Computed values

Compound	Space group	Case	Functional	Result
Nb4O5	P4_2/nmc	-	r2SCAN meta-GGA	density of states within about 0.4 eV of the Fermi level 0.298 states/eV per atom
MoW2TaAs6	Cm	neutral tantalum antisite on the arsenic site (next to 1 As, 1 Mo, 2 Ta and 1 W), supercell of 30 atoms	r2SCAN meta-GGA	density of states within about 0.4 eV of the Fermi level 0.386 states/eV per atom
cubic Mn7LaO12	-	germanium-on-manganese substitution (4-fold site), on 1 of 14 sublattice sites	vdW-DF-C09	density of states within about 0.4 eV of the Fermi level 0.373 states/eV per atom; spin polarisation near the Fermi level -8.84 %; net spin moment of the cell 52.3 μB; largest spin moment on one atom 3.834 μB
Pt5Se8Te2	P3m1	iodine-on-selenium substitution (site 2 of 8), on 1 of 32 sublattice sites	r2SCAN+D3(BJ)	density of states within about 0.4 eV of the Fermi level 0.325 states/eV per atom
CaLa3Pt2	Pmc21	neutral La vacancy (site 1 of 3), 24-atom cell	DFT (PBEsol)	density of states within about 0.4 eV of the Fermi level 0.929 states/eV per atom
Ti4BN2	Cmcm	carbon-on-nitrogen substitution, on 1 of 12 sublattice sites	TM	density of states within about 0.4 eV of the Fermi level 0.480 states/eV per atom
Ga2AuZr	P4/mmm	neutral zirconium antisite on the gold site, supercell of 32 atoms	HSE06 hybrid DFT	density of states within about 0.4 eV of the Fermi level 0.296 states/eV per atom
Ni6PtPdMn4	C2/m	-	optPBE-vdW	density of states within about 0.4 eV of the Fermi level 0.998 states/eV per atom; spin polarisation near the Fermi level 24.64 %; largest spin moment on one atom 3.423 μB
AuSbTe2	Cmmm	-	MVS	density of states within about 0.4 eV of the Fermi level 0.396 states/eV per atom
La2Pd2Au3	C2/m	-	r2SCAN meta-GGA	density of states within about 0.4 eV of the Fermi level 0.454 states/eV per atom
AgCu2Ni4Co5	Cm	-	r2SCAN meta-GGA	density of states within about 0.4 eV of the Fermi level 0.834 states/eV per atom; spin polarisation near the Fermi level -65.43 %; largest spin moment on one atom 2.028 μB
Ti4GaSn	P-6m2	Ge substituting for Ga, 1 in 6	DFT (PBEsol)	density of states within about 0.4 eV of the Fermi level 0.978 states/eV per atom
BiAs3Se3O4	Amm2	-	PBEsol+D3(BJ)	density of states within about 0.4 eV of the Fermi level 0.068 states/eV per atom
Ru2Ta16C9	R3m	dopants on mutually distant sites	DFT-LDA	density of states within about 0.4 eV of the Fermi level 0.418 states/eV per atom
Co4Al5Si	P-1	Ga substituting for Co (12-fold site), 1 in 12	WC	density of states within about 0.4 eV of the Fermi level 0.569 states/eV per atom
Ir5WTi6	Cmmm	neutral iridium vacancy defect (site 1 of 3), supercell of 36 atoms	vdW-DF2	density of states within about 0.4 eV of the Fermi level 0.768 states/eV per atom